First-principles data

A Zn atom (bonded to 4 O at 1.94 to 2.00 Å) in amorphous In-Zn oxide (In:Zn = 1:5) (defect-free, quenched sample 5) was studied in r²SCAN (remark: such values missed their lab check; a learned potential made the glass), where its nuclear quadrupole coupling constant C_Q of ⁶⁷Zn equals 22.4 MHz and its asymmetry parameter of the nuclear quadrupole interaction equals 0.33.